solute O at the asymmetric Σ75 (3 4̄ 0)/(2 1̄1 10) interface between two CsCl-type NiAl grains misoriented by 52.2°, energetically lowest configuration sampled, 4.88 solute atoms per square nanometre; RPBE (remark: not checked against measurements; the solute changed the boundary's structure; counted from an added atom in the bulk, though it's lower there on a host's site; a lower structure may exist); segregation energy from an interstitial site in bulk NiAl (negative if bound) (mean per solute atom): -2.75 eV